Calculated properties

Calculations on Cd6MgTe7 (No. 160) with PET-OMat-S (machine-learned potential) yield a second-order elastic constant C44 of 10.95 GPa, a polycrystalline Poisson's ratio ν (Hill average) of 0.338, a longitudinal sound velocity v_l (polycrystalline) of 3.138 km/s, a v_t (polycrystal) of 1.551 km/s and a Debye temperature (elastic) of 156.9 K.